Calculated properties

RbH in P63/mmc (temperature: 300, mass of: H, mass: 4.0) was studied in Boltzmann equation in r²SCAN, with H's mass set to 4, where its average lattice thermal conductivity at room temperature (BTE, r2SCAN) with the atomic mass of one element changed equals 2.55 W/mK, its r2SCAN Boltzmann-transport lattice thermal conductivity κ_l along the best-conducting direction at room temperature after mass substitution on one element equals 2.71 W/mK, its lattice thermal conductivity along the least conductive direction at room temperature (BTE, r2SCAN, one element's atomic mass modified) equals 2.47 W/mK, its ratio of κ_ph along the most conductive direction to that along the least conductive at room temperature with one element assigned a different mass (Boltzmann transport, r²SCAN meta-GGA) equals 1.10, its orientationally averaged lattice thermal conductivity κ_l at room temperature with monoisotopic elements and mass substitution on one species (Peierls–Boltzmann equation, r2SCAN) equals 2.58 W/mK and its mean fractional linewidth ⟨Γ/ω⟩ at room temperature from the phonon BTE (r2SCAN, one element assigned a different mass) equals 7.71 %.

Within Boltzmann equation in r²SCAN, with Ni's mass set to 75, cubic Ce1 Ni1 Pb1 in F-43m, No. 216 (temperature: 300, mass of: Ni, mass: 75.0) is found to have an average lattice thermal conductivity at room temperature (BTE, r2SCAN) with the atomic mass of one element changed of 7.22 W/mK, a r2SCAN Boltzmann-transport lattice thermal conductivity κ_l along the best-conducting direction at room temperature after mass substitution on one element of 7.22 W/mK, a lattice thermal conductivity along the least conductive direction at room temperature (BTE, r2SCAN, one element's atomic mass modified) of 7.22 W/mK, a ratio of κ_ph along the most conductive direction to that along the least conductive at room temperature with one element assigned a different mass (Boltzmann transport, r²SCAN meta-GGA) of 1.00, an orientationally averaged lattice thermal conductivity κ_l at room temperature with monoisotopic elements and mass substitution on one species (Peierls–Boltzmann equation, r2SCAN) of 7.29 W/mK and a mean fractional linewidth ⟨Γ/ω⟩ at room temperature from the phonon BTE (r2SCAN, one element assigned a different mass) of 0.87 %.

Within Boltzmann equation in r²SCAN, with Si's mass set to 72.6, chalcopyrite BeSiAs2 in I-42d (temperature: 300, mass of: Si, mass: 72.6) is found to have an average lattice thermal conductivity at room temperature (BTE, r2SCAN) with the atomic mass of one element changed of 58.57 W/mK, a r2SCAN Boltzmann-transport lattice thermal conductivity κ_l along the best-conducting direction at room temperature after mass substitution on one element of 59.10 W/mK, a lattice thermal conductivity along the least conductive direction at room temperature (BTE, r2SCAN, one element's atomic mass modified) of 57.51 W/mK, a ratio of κ_ph along the most conductive direction to that along the least conductive at room temperature with one element assigned a different mass (Boltzmann transport, r²SCAN meta-GGA) of 1.03, an orientationally averaged lattice thermal conductivity κ_l at room temperature with monoisotopic elements and mass substitution on one species (Peierls–Boltzmann equation, r2SCAN) of 59.81 W/mK and a mean fractional linewidth ⟨Γ/ω⟩ at room temperature from the phonon BTE (r2SCAN, one element assigned a different mass) of 0.25 %.

monoclinic O8 Pt3 Sn1 in P2/m, No. 10 (temperature: 300, mass of: Sn, mass: 178.5) was studied in Boltzmann equation in r²SCAN, with Sn's mass set to 178.5, where its average lattice thermal conductivity at room temperature (BTE, r2SCAN) with the atomic mass of one element changed equals 50.64 W/mK, its r2SCAN Boltzmann-transport lattice thermal conductivity κ_l along the best-conducting direction at room temperature after mass substitution on one element equals 100.36 W/mK, its lattice thermal conductivity along the least conductive direction at room temperature (BTE, r2SCAN, one element's atomic mass modified) equals 12.45 W/mK, its ratio of κ_ph along the most conductive direction to that along the least conductive at room temperature with one element assigned a different mass (Boltzmann transport, r²SCAN meta-GGA) equals 8.06, its orientationally averaged lattice thermal conductivity κ_l at room temperature with monoisotopic elements and mass substitution on one species (Peierls–Boltzmann equation, r2SCAN) equals 52.75 W/mK and its mean fractional linewidth ⟨Γ/ω⟩ at room temperature from the phonon BTE (r2SCAN, one element assigned a different mass) equals 0.39 %.

Ba3GaN3 in P63/m (temperature: 300, mass of: Ba, mass: 226.0) was studied in Boltzmann equation in r²SCAN, with Ba's mass set to 226, where its average lattice thermal conductivity at room temperature (BTE, r2SCAN) with the atomic mass of one element changed equals 2.20 W/mK, its r2SCAN Boltzmann-transport lattice thermal conductivity κ_l along the best-conducting direction at room temperature after mass substitution on one element equals 3.10 W/mK, its lattice thermal conductivity along the least conductive direction at room temperature (BTE, r2SCAN, one element's atomic mass modified) equals 1.75 W/mK, its ratio of κ_ph along the most conductive direction to that along the least conductive at room temperature with one element assigned a different mass (Boltzmann transport, r²SCAN meta-GGA) equals 1.77, its orientationally averaged lattice thermal conductivity κ_l at room temperature with monoisotopic elements and mass substitution on one species (Peierls–Boltzmann equation, r2SCAN) equals 2.21 W/mK and its mean fractional linewidth ⟨Γ/ω⟩ at room temperature from the phonon BTE (r2SCAN, one element assigned a different mass) equals 2.79 %.

Be2SiO4 in R-3 (temperature: 300, mass of: Be, mass: 28.0) was studied in Boltzmann equation in r²SCAN, with Be's mass set to 28, where its average lattice thermal conductivity at room temperature (BTE, r2SCAN) with the atomic mass of one element changed equals 46.08 W/mK, its r2SCAN Boltzmann-transport lattice thermal conductivity κ_l along the best-conducting direction at room temperature after mass substitution on one element equals 64.79 W/mK, its lattice thermal conductivity along the least conductive direction at room temperature (BTE, r2SCAN, one element's atomic mass modified) equals 36.72 W/mK, its ratio of κ_ph along the most conductive direction to that along the least conductive at room temperature with one element assigned a different mass (Boltzmann transport, r²SCAN meta-GGA) equals 1.76, its orientationally averaged lattice thermal conductivity κ_l at room temperature with monoisotopic elements and mass substitution on one species (Peierls–Boltzmann equation, r2SCAN) equals 46.20 W/mK and its mean fractional linewidth ⟨Γ/ω⟩ at room temperature from the phonon BTE (r2SCAN, one element assigned a different mass) equals 0.54 %.

cubic Ba2AlNbO6 (barium aluminum niobate) in Fm-3m, No. 225 (temperature: 300, mass of: Ba, mass: 87.6) was studied in Boltzmann equation in r²SCAN, with Ba's mass set to 87.6, where its average lattice thermal conductivity at room temperature (BTE, r2SCAN) with the atomic mass of one element changed equals 9.00 W/mK, its r2SCAN Boltzmann-transport lattice thermal conductivity κ_l along the best-conducting direction at room temperature after mass substitution on one element equals 9.00 W/mK, its lattice thermal conductivity along the least conductive direction at room temperature (BTE, r2SCAN, one element's atomic mass modified) equals 9.00 W/mK, its ratio of κ_ph along the most conductive direction to that along the least conductive at room temperature with one element assigned a different mass (Boltzmann transport, r²SCAN meta-GGA) equals 1.00, its orientationally averaged lattice thermal conductivity κ_l at room temperature with monoisotopic elements and mass substitution on one species (Peierls–Boltzmann equation, r2SCAN) equals 9.03 W/mK and its mean fractional linewidth ⟨Γ/ω⟩ at room temperature from the phonon BTE (r2SCAN, one element assigned a different mass) equals 1.98 %.

rhombohedral Mg1 S2 V1 in R-3m, No. 166 (temperature: 300, mass of: V, mass: 24.3) was studied in Boltzmann equation in r²SCAN+rVV10, with V's mass set to 24.3 (remark: without scattering by spins), where its average lattice thermal conductivity at room temperature (BTE, r2SCAN) with the atomic mass of one element changed equals 19.14 W/mK, its r2SCAN Boltzmann-transport lattice thermal conductivity κ_l along the best-conducting direction at room temperature after mass substitution on one element equals 19.63 W/mK, its lattice thermal conductivity along the least conductive direction at room temperature (BTE, r2SCAN, one element's atomic mass modified) equals 18.14 W/mK, its ratio of κ_ph along the most conductive direction to that along the least conductive at room temperature with one element assigned a different mass (Boltzmann transport, r²SCAN meta-GGA) equals 1.08, its orientationally averaged lattice thermal conductivity κ_l at room temperature with monoisotopic elements and mass substitution on one species (Peierls–Boltzmann equation, r2SCAN) equals 20.00 W/mK and its BTE-calculated LTC along the a axis at room temperature using r2SCAN with one element assigned a different mass equals 19.63 W/mK.

tetragonal Al2 Rh2 Ru2 Ti1 Zr1 in P-4m2, No. 115 (temperature: 300, mass of: Zr, mass: 47.9) was studied in Boltzmann equation in r²SCAN, with Zr's mass set to 47.9 (remark: without scattering by electrons), where its average lattice thermal conductivity at room temperature (BTE, r2SCAN) with the atomic mass of one element changed equals 22.42 W/mK, its r2SCAN Boltzmann-transport lattice thermal conductivity κ_l along the best-conducting direction at room temperature after mass substitution on one element equals 22.67 W/mK, its lattice thermal conductivity along the least conductive direction at room temperature (BTE, r2SCAN, one element's atomic mass modified) equals 21.91 W/mK, its ratio of κ_ph along the most conductive direction to that along the least conductive at room temperature with one element assigned a different mass (Boltzmann transport, r²SCAN meta-GGA) equals 1.03, its orientationally averaged lattice thermal conductivity κ_l at room temperature with monoisotopic elements and mass substitution on one species (Peierls–Boltzmann equation, r2SCAN) equals 24.23 W/mK and its BTE-calculated LTC along the a axis at room temperature using r2SCAN with one element assigned a different mass equals 22.67 W/mK.

monoclinic La1 O6 Rh3 in C2/m, No. 12 (temperature: 300, mass of: La, mass: 227.0) was studied in Boltzmann equation in r²SCAN, with La's mass set to 227, where its average lattice thermal conductivity at room temperature (BTE, r2SCAN) with the atomic mass of one element changed equals 19.65 W/mK, its r2SCAN Boltzmann-transport lattice thermal conductivity κ_l along the best-conducting direction at room temperature after mass substitution on one element equals 31.24 W/mK, its lattice thermal conductivity along the least conductive direction at room temperature (BTE, r2SCAN, one element's atomic mass modified) equals 5.81 W/mK, its ratio of κ_ph along the most conductive direction to that along the least conductive at room temperature with one element assigned a different mass (Boltzmann transport, r²SCAN meta-GGA) equals 5.38, its orientationally averaged lattice thermal conductivity κ_l at room temperature with monoisotopic elements and mass substitution on one species (Peierls–Boltzmann equation, r2SCAN) equals 19.67 W/mK and its mean fractional linewidth ⟨Γ/ω⟩ at room temperature from the phonon BTE (r2SCAN, one element assigned a different mass) equals 0.78 %.

tetragonal In1 Ir3 S6 in I41/amd, No. 141 (temperature: 300, mass of: S, mass: 96.0) was studied in Boltzmann equation in r²SCAN+rVV10, with S's mass set to 96, where its average lattice thermal conductivity at room temperature (BTE, r2SCAN) with the atomic mass of one element changed equals 11.12 W/mK, its r2SCAN Boltzmann-transport lattice thermal conductivity κ_l along the best-conducting direction at room temperature after mass substitution on one element equals 12.10 W/mK, its lattice thermal conductivity along the least conductive direction at room temperature (BTE, r2SCAN, one element's atomic mass modified) equals 9.15 W/mK, its ratio of κ_ph along the most conductive direction to that along the least conductive at room temperature with one element assigned a different mass (Boltzmann transport, r²SCAN meta-GGA) equals 1.32, its orientationally averaged lattice thermal conductivity κ_l at room temperature with monoisotopic elements and mass substitution on one species (Peierls–Boltzmann equation, r2SCAN) equals 11.20 W/mK and its mean fractional linewidth ⟨Γ/ω⟩ at room temperature from the phonon BTE (r2SCAN, one element assigned a different mass) equals 0.40 %.

InGa2N3 in Cmc21 (temperature: 300, mass of: In, mass: 69.7) was studied in Boltzmann equation in r²SCAN+rVV10, with In's mass set to 69.7, where its average lattice thermal conductivity at room temperature (BTE, r2SCAN) with the atomic mass of one element changed equals 106.34 W/mK, its r2SCAN Boltzmann-transport lattice thermal conductivity κ_l along the best-conducting direction at room temperature after mass substitution on one element equals 110.37 W/mK, its lattice thermal conductivity along the least conductive direction at room temperature (BTE, r2SCAN, one element's atomic mass modified) equals 102.81 W/mK, its ratio of κ_ph along the most conductive direction to that along the least conductive at room temperature with one element assigned a different mass (Boltzmann transport, r²SCAN meta-GGA) equals 1.07, its orientationally averaged lattice thermal conductivity κ_l at room temperature with monoisotopic elements and mass substitution on one species (Peierls–Boltzmann equation, r2SCAN) equals 115.29 W/mK and its mean fractional linewidth ⟨Γ/ω⟩ at room temperature from the phonon BTE (r2SCAN, one element assigned a different mass) equals 0.26 %.

Within Boltzmann equation in r²SCAN, with Y's mass set to 175, Li2LuYFe2H12 in I-42d (temperature: 300, mass of: Y, mass: 175.0) is found to have an average lattice thermal conductivity at room temperature (BTE, r2SCAN) with the atomic mass of one element changed of 4.52 W/mK, a r2SCAN Boltzmann-transport lattice thermal conductivity κ_l along the best-conducting direction at room temperature after mass substitution on one element of 4.56 W/mK, a lattice thermal conductivity along the least conductive direction at room temperature (BTE, r2SCAN, one element's atomic mass modified) of 4.44 W/mK, a ratio of κ_ph along the most conductive direction to that along the least conductive at room temperature with one element assigned a different mass (Boltzmann transport, r²SCAN meta-GGA) of 1.03, an orientationally averaged lattice thermal conductivity κ_l at room temperature with monoisotopic elements and mass substitution on one species (Peierls–Boltzmann equation, r2SCAN) of 4.53 W/mK and a mean fractional linewidth ⟨Γ/ω⟩ at room temperature from the phonon BTE (r2SCAN, one element assigned a different mass) of 4.00 %.

tetragonal Cu2 Li1 S4 V1 in P-42m, No. 111 (temperature: 300, mass of: V, mass: 180.9) was studied in Boltzmann equation in r²SCAN, with V's mass set to 180.9, where its average lattice thermal conductivity at room temperature (BTE, r2SCAN) with the atomic mass of one element changed equals 9.27 W/mK, its r2SCAN Boltzmann-transport lattice thermal conductivity κ_l along the best-conducting direction at room temperature after mass substitution on one element equals 11.86 W/mK, its lattice thermal conductivity along the least conductive direction at room temperature (BTE, r2SCAN, one element's atomic mass modified) equals 4.09 W/mK, its ratio of κ_ph along the most conductive direction to that along the least conductive at room temperature with one element assigned a different mass (Boltzmann transport, r²SCAN meta-GGA) equals 2.90, its orientationally averaged lattice thermal conductivity κ_l at room temperature with monoisotopic elements and mass substitution on one species (Peierls–Boltzmann equation, r2SCAN) equals 9.33 W/mK and its mean fractional linewidth ⟨Γ/ω⟩ at room temperature from the phonon BTE (r2SCAN, one element assigned a different mass) equals 1.90 %.

tetragonal As2 Be3 Si1 Te2 in P-4m2, No. 115 (temperature: 300, mass of: Si, mass: 72.6) was studied in Boltzmann equation in r²SCAN+rVV10, with Si's mass set to 72.6, where its average lattice thermal conductivity at room temperature (BTE, r2SCAN) with the atomic mass of one element changed equals 55.03 W/mK, its r2SCAN Boltzmann-transport lattice thermal conductivity κ_l along the best-conducting direction at room temperature after mass substitution on one element equals 63.58 W/mK, its lattice thermal conductivity along the least conductive direction at room temperature (BTE, r2SCAN, one element's atomic mass modified) equals 37.94 W/mK, its ratio of κ_ph along the most conductive direction to that along the least conductive at room temperature with one element assigned a different mass (Boltzmann transport, r²SCAN meta-GGA) equals 1.68, its orientationally averaged lattice thermal conductivity κ_l at room temperature with monoisotopic elements and mass substitution on one species (Peierls–Boltzmann equation, r2SCAN) equals 69.67 W/mK and its mean fractional linewidth ⟨Γ/ω⟩ at room temperature from the phonon BTE (r2SCAN, one element assigned a different mass) equals 0.20 %.

tetragonal Al2 O5 Si1 in I41/amd, No. 141 (temperature: 300, mass of: O, mass: 8.0) was studied in Boltzmann equation in r²SCAN, with O's mass set to 8, where its average lattice thermal conductivity at room temperature (BTE, r2SCAN) with the atomic mass of one element changed equals 22.45 W/mK, its r2SCAN Boltzmann-transport lattice thermal conductivity κ_l along the best-conducting direction at room temperature after mass substitution on one element equals 28.18 W/mK, its lattice thermal conductivity along the least conductive direction at room temperature (BTE, r2SCAN, one element's atomic mass modified) equals 10.99 W/mK, its ratio of κ_ph along the most conductive direction to that along the least conductive at room temperature with one element assigned a different mass (Boltzmann transport, r²SCAN meta-GGA) equals 2.56, its orientationally averaged lattice thermal conductivity κ_l at room temperature with monoisotopic elements and mass substitution on one species (Peierls–Boltzmann equation, r2SCAN) equals 22.49 W/mK and its mean fractional linewidth ⟨Γ/ω⟩ at room temperature from the phonon BTE (r2SCAN, one element assigned a different mass) equals 1.56 %.